First-principles data

Task: estimate the HSE06, as a correction to r2SCAN+rVV10 result for the (11-20) surface of mercury zinc oxide HgZn6O7 (P63).
Answer: ionisation energy by HSE06 6.87 eV and electron affinity by HSE06 5.18 eV

Task: estimate the HSE06, as a correction to r2SCAN+U+rVV10 result for the (210) surface of nickel tin oxide Ni2SnO4 (Fd-3m) (remark: about 1.5 eV more on a face of like energy).
Answer: ionisation energy by HSE06 6.57 eV and electron affinity by HSE06 at the most stable face 4.26 eV

Q: What does HSE06, as a correction to r2SCAN+rVV10 give for the (100) surface of orthorhombic LaRhO3 (remark: about 0.5 eV more on a face of like energy)?
A: The ionisation energy by HSE06 is 5.28 eV and the electron affinity by HSE06 at the most stable face is 3.12 eV.

Measurements on SiC (4H, P63mc) find an electron affinity of 3.6 eV (300 K). Measurements on SiC (cubic, F-43m) find an ionisation energy of 7 eV (photoemission threshold).
Q: What does HSE06, as a correction to r2SCAN+rVV10 give for the (11-20) surface of SiC (R3m)?
A: The ionisation energy by HSE06 is 6.28 eV and the electron affinity by HSE06 is 3.41 eV.

Q: What does HSE06, as a correction to r2SCAN+rVV10 give for the (010) surface of Cd(OH)F (P212121) (against: Si) (remark: edges about 1.0 eV higher on a face of like energy)?
A: The ionisation energy by HSE06 is 8.16 eV and the electron affinity by HSE06 is 4.34 eV.

Task: estimate the HSE06, as a correction to r2SCAN+rVV10 result for the (100) surface of NaLiTe (Pnma) (against: InP) (remark: about 0.9 eV more on a face of like energy).
Answer: ionisation energy by HSE06 3.81 eV and electron affinity by HSE06 0.63 eV

Q: What does HSE06, as a correction to r2SCAN+rVV10 give for the (311) surface of PbTi2O6 (Pbcn) (remark: about 0.6 eV less on a face of like energy)?
A: The ionisation energy by HSE06 is 8.55 eV and the electron affinity by HSE06 at the most stable face is 5.20 eV.

Task: estimate the HSE06, as a correction to r2SCAN+rVV10 result for the (110) surface of Li3Ba3LaSm2O9 (C2221) (remark: 4f levels left out).
Answer: ionisation energy by HSE06 4.45 eV and electron affinity by HSE06 0.06 eV

Task: estimate the HSE06, as a correction to r2SCAN+rVV10 result for the (100) surface of rubidium magnesium arsenide RbMgAs (P4/nmm) (atoms: as cut).
Answer: ionisation energy by HSE06 4.08 eV and electron affinity by HSE06 2.21 eV

Task: estimate the HSE06, as a correction to r2SCAN+rVV10 result for the (010) surface of bismuth scandium oxide BiScO4 (Cmmm).
Answer: ionisation energy by HSE06 8.61 eV and electron affinity by HSE06 at the most stable face 6.81 eV

Task: estimate the HSE06, as a correction to r2SCAN+rVV10 result for the (001) surface of rubidium silver telluride RbAgTe (P4/nmm).
Answer: ionisation energy by HSE06 2.41 eV and electron affinity by HSE06 at the most stable face 0.68 eV

Task: estimate the HSE06, as a correction to r2SCAN result for the (010) surface of M'-GdTaO4 (against: SiC).
Answer: ionisation energy by HSE06 8.53 eV and electron affinity by HSE06 2.88 eV

Q: What does HSE06, as a correction to r2SCAN+rVV10 give for the (0001) surface of CsGa(SeO4)2 (P-3) (against: Si)?
A: The ionisation energy by HSE06 is 6.86 eV and the electron affinity by HSE06 is 1.50 eV.

Task: estimate the HSE06, as a correction to r2SCAN+rVV10 result for the (001) surface of BiVWO7 (P-1).
Answer: ionisation energy by HSE06 10.03 eV and electron affinity by HSE06 6.94 eV

Task: estimate the HSE06, as a correction to r2SCAN+rVV10 result for the (100) surface of Li2SiTeS2 (Cmc21) (against: water) (remark: about 0.6 eV more on a face of like energy).
Answer: ionisation energy by HSE06 5.99 eV and electron affinity by HSE06 2.68 eV

Task: estimate the HSE06, as a correction to r2SCAN+rVV10 result for the (310) surface of magnesium cadmium sulfide Mg4CdS5 (I4/m) (against: water).
Answer: ionisation energy by HSE06 5.78 eV and electron affinity by HSE06 2.69 eV

Task: estimate the HSE06, as a correction to r2SCAN+rVV10 result for the (010) surface of Li2CdSiSe4 (Pmn21) (against: water).
Answer: ionisation energy by HSE06 6.27 eV and electron affinity by HSE06 3.24 eV

Q: What does HSE06, as a correction to r2SCAN+U+rVV10 give for the (2-1-16) surface of PbTi2Si2O(PO4)6 (R-3) (remark: a learned potential puts a cut that couldn't be used 0.23 J/m² lower)?
A: The ionisation energy by HSE06 is 10.13 eV and the electron affinity by HSE06 at the most stable face is 5.83 eV.

Q: What does HSE06, as a correction to r2SCAN give for the (010) surface of Nd2MgGeO6 (P21/c) (against: GaAs) (remark: 4f levels left out)?
A: The ionisation energy by HSE06 is 7.71 eV and the electron affinity by HSE06 is 1.11 eV.

Q: What does HSE06, as a correction to r2SCAN+rVV10 give for the (001) surface of nickel hafnium fluoride NiHfF7 (P212121)?
A: The ionisation energy by HSE06 is 12.00 eV and the electron affinity by HSE06 at the most stable face is 8.83 eV.

Q: What does HSE06, as a correction to r2SCAN+rVV10 give for the (110) surface of Ga2MoO6 (P42/mnm)?
A: The ionisation energy by HSE06 is 8.58 eV and the electron affinity by HSE06 at the most stable face is 6.58 eV.

Q: What does HSE06, with the vacuum from r2SCAN+rVV10 give for the (110) surface of CdGa2SiAs4 (I-42m) (against: TiO2)?
A: The ionisation energy by HSE06 is 5.35 eV and the electron affinity by HSE06 is 4.09 eV.

Task: estimate the HSE06, as a correction to r2SCAN+rVV10 result for the (001) surface of AgIn2SbTe2 (I-4m2) (atoms: as cut).
Answer: ionisation energy by HSE06 4.00 eV and electron affinity by HSE06 3.37 eV

Task: estimate the HSE06, as a correction to r2SCAN+rVV10 result for the (001) surface of Li4CdZnIn4Se4S6 (P21/m).
Answer: ionisation energy by HSE06 7.28 eV and electron affinity by HSE06 4.87 eV